* Mo0.75V2.25Ge [Pm-3n, #223], randomly mixed alloy: r²SCAN mixing enthalpy ΔH_mix -45.1 meV/atom, enthalpic interaction parameter -0.321 eV per shared site, net spin moment ms 0.00 μ_B/atom, density ρ 7.86 g/cm³, (V − V_Vegard)/V_Vegard 0.0 %
* TixSc1−xRh3 (x = 0.5) [Pm-3m, #221], randomly mixed alloy: r²SCAN mixing enthalpy ΔH_mix 2.9 meV/atom, enthalpic interaction parameter 0.046 eV per shared site, density ρ 10.26 g/cm³, (V − V_Vegard)/V_Vegard 0.1 %
* CdxPb1−xS (x = 0.938) [P63mc, #186], randomly mixed alloy: r2SCAN+rVV10 mixing enthalpy ΔH_mix 14.7 meV/atom, enthalpic interaction parameter 0.502 eV per shared site, density ρ 4.90 g/cm³, (V − V_Vegard)/V_Vegard 0.1 %
* LuVxAs1−xO4 (x = 0.75) [I41/amd, #141], randomly mixed alloy: r²SCAN mixing enthalpy ΔH_mix -0.4 meV/atom, enthalpic interaction parameter -0.012 eV per shared site, density ρ 6.45 g/cm³, (V − V_Vegard)/V_Vegard 0.0 %
* Zr2InN0.5C0.5 [P63/mmc, #194], randomly mixed alloy: r²SCAN mixing enthalpy ΔH_mix -17.3 meV/atom, enthalpic interaction parameter -0.277 eV per shared site, density ρ 7.18 g/cm³, (V − V_Vegard)/V_Vegard 0.0 %
* Ca3SrIrO6 [R-3c, #167], randomly mixed alloy: r²SCAN mixing enthalpy ΔH_mix 9.1 meV/atom, enthalpic interaction parameter 0.134 eV per shared site, net spin moment ms 0.09 μ_B/atom, density ρ 5.65 g/cm³, (V − V_Vegard)/V_Vegard 0.3 %
* GexSn1−xS (x = 0.625) [Pnma, #62], randomly mixed alloy: r2SCAN+rVV10 mixing enthalpy ΔH_mix 6.3 meV/atom, enthalpic interaction parameter 0.054 eV per shared site, density ρ 4.50 g/cm³, (V − V_Vegard)/V_Vegard 0.6 %
* CdSnxSi1−xP2 (x = 0.9) [I-42d, #122], randomly mixed alloy: r2SCAN+rVV10 mixing enthalpy ΔH_mix 4.5 meV/atom, enthalpic interaction parameter 0.199 eV per shared site, density ρ 4.76 g/cm³, (V − V_Vegard)/V_Vegard 0.0 %
* GaxAl1−xSb (x = 0.378) [F-43m, #216], randomly mixed alloy: r2SCAN+rVV10 mixing enthalpy ΔH_mix 3.3 meV/atom, enthalpic interaction parameter 0.028 eV per shared site, density ρ 4.73 g/cm³, (V − V_Vegard)/V_Vegard 0.0 %
* Co2MnGe0.5Sn0.5 [Fm-3m, #225], randomly mixed alloy: r²SCAN mixing enthalpy ΔH_mix 14.0 meV/atom, enthalpic interaction parameter 0.224 eV per shared site, net spin moment ms 1.27 μ_B/atom, density ρ 9.04 g/cm³, (V − V_Vegard)/V_Vegard 0.1 %
* W2.5V2.5Si3 [I4/mcm, #140], randomly mixed alloy: r²SCAN mixing enthalpy ΔH_mix -40.8 meV/atom, enthalpic interaction parameter -0.261 eV per shared site, density ρ 10.27 g/cm³, (V − V_Vegard)/V_Vegard 0.2 %
* (GaxAg1−x)2O3 (x = 0.625) [C2/m, #12], randomly mixed alloy: r²SCAN (remark: The cell didn't keep the structure that is given, since its atoms lie 0.31 Å (rms) from their sites and it was strained by 4%, so its values are those of a distorted form) mixing enthalpy ΔH_mix 66.8 meV/atom, enthalpic interaction parameter 0.712 eV per shared site, density ρ 6.27 g/cm³, (V − V_Vegard)/V_Vegard 1.0 %